Computed values

We ran LAK + Landauer transport on hydrogen at the (001) twist boundary (Σ5) of fcc copper (interstitial occupancy, solute areal density of 1.56×10¹⁴ cm⁻²) (remark: the same calculation in r2SCAN missed its lab check on pure metals' clean boundaries; may not be converged) and found that its specific resistance added to the clean boundary's is 0.041 fΩ m², its specific resistance is 0.197 fΩ m², its mean electron reflection probability is 17.9 % and its Landauer conductance per area is 0.9067 ×10¹⁵ S/m².

We ran PBEsol + Landauer transport on Co at the (20-21)[1-210] symmetric tilt grain boundary in hcp Ru (substituting for Ru, 4.18 solute atoms per nm²) (remark: the same calculation in r2SCAN missed its lab check on pure metals' clean boundaries; what a magnetic solute adds depends strongly on the functional; the functionals differ on the solute's moment; may not be converged; its magnetic state is unsure) and found that its specific resistance added to the clean boundary's is 0.093 fΩ m², its specific resistance is 0.565 fΩ m², its mean electron reflection probability is 45.8 % and its Landauer conductance per area is 0.8106 ×10¹⁵ S/m².

We ran r2SCAN + Landauer transport on S at the Σ3 (112) coherent twin (symmetric tilt about [1-10]) in bcc Mo (dopant on Mo site, 8.22 dopant atoms/nm²) (remark: this method missed its lab check on pure metals' clean boundaries; the solute changed the boundary's structure; may not be converged) and found that its specific resistance added to the clean boundary's is 0.564 fΩ m², its specific resistance is 1.22 fΩ m², its mean electron reflection probability is 59.5 % and its Landauer conductance per area is 0.4858 ×10¹⁵ S/m².

When Mn substituting for Ni at the Σ3 (111)[1-10] symmetric tilt grain boundary in CsCl-type NiAl (boundary loaded with 1.76 solute atoms per nm²) is calculated with PBEsol + Landauer transport (remark: the same calculation in r2SCAN missed its lab check on pure metals' clean boundaries; what a magnetic solute adds depends strongly on the functional; may not be converged), the specific resistance added to the clean boundary's is 0.3 fΩ m², the specific resistance is 0.979 fΩ m², the mean electron reflection probability is 51.5 % and the Landauer conductance per area is 0.5261 ×10¹⁵ S/m².